| crystal | symmetry | system | method | remark | result | lab value |
|---|---|---|---|---|---|---|
| La$_2$Ni$_4$GeSb$_3$ | P-4m2 | silicon dopant on an antimony site (SiSb) (4-fold site), 1 out of 12 | PBEsol | - | substitution energy -0.5 eV | - |
| LaY$_{14}$Zr | P4/mmm | - | mTASK | - | density of states within about 0.4 eV of the Fermi level 1.400 states/eV per atom | - |
| Ta3NbW3 | Amm2 | - | PBEsol | doubtful: it relaxed to a cell whose proportions differ from the given one's by over 8% | density of states within about 0.4 eV of the Fermi level 0.795 states/eV per atom; energy of mixing from Ta4W3 and Nb4W3 in the I4/mmm structure 0.489 meV/atom | - |
| vacancy-ordered double perovskite Rb2SnCl6 | Fm-3m | - | r2SCAN+D3(BJ)-ATM | - | energy of formation -1.8 eV/atom | formation enthalpy -1529 kJ/mol (single crystal, 298 K) |
| In$_2$GaAlP$_4$ | Pm | neutral vacancy on the aluminum sublattice (VAl) (site 2 of 2), 32 atoms per supercell, pure elements as reference | r2SCAN+D4 | doubtful: the cell, or its vacuum, may be too small for this result | defect formation energy 4.2 eV | - |
| CdZn$_4$S$_2$Se$_3$ | Imm2 | - | PBEsol | - | energy of formation -0.7 eV/atom | - |
| Ba2Pd6GaAs | R-3m | (11-20) surface, 9.9 Å film | r2SCAN+SOC | - | density of states within about 0.2 eV of the Fermi level 0.529 states/eV per atom | - |
| FeCo4Ni7 | P-1 | (001) surface, 6.0 Å film | LDA | doubtful: it includes the strain energy of another functional's geometry | surface energy 2.9 J/m2 | - |
| Ca4AuAgN2 | Pm | neutral Ag vacancy, 32-atom cell, from the pure elements | PBEsol | doubtful | defect formation energy 0.3 eV | - |
| LaRh$_6$Ge$_4$ | P-6m2 | neutral vacancy on the germanium sublattice (VGe) (9-fold site), 33 atoms per supercell, pure elements as reference | HSE06 | doubtful: it includes the strain energy of another functional's geometry | defect formation energy 4.6 eV | - |
| TiNb$_2$Ru$_3$ | P4/mmm | (1 0 1) facet, slab thickness = 11.6 Å | PBEsol | - | work function 4.2 eV | - |
| CdAt$_2$ | R-3m | - | LDA | - | mean electron mass 0.10 m_e | - |
| Ge4Sb2Te7 | R-3m | Bi substituting for Te (site 4 of 4), 1 in 28 | LDA | - | substitution energy 0.8 eV | - |
| NH$_4$At | P-43m | (1 1 0) facet, slab thickness = 9.2 Å | r2SCAN+D3(BJ) | - | surface energy 0.2 J/m2 | - |
| In$_5$PAsSb$_3$ | Imm2 | (0 1 0) facet, slab thickness = 6.7 Å | PET-OMAD-S (machine-learned potential) | - | surface energy 0.5 J/m2 | - |
| Ge$_4$Si$_{11}$C | Cm | neutral carbon-on-silicon antisite (CSi) (site 11 of 11), 32 atoms per supercell, pure elements as reference | HSE06 | doubtful: it includes the strain energy of another functional's geometry | defect formation energy 1.3 eV | - |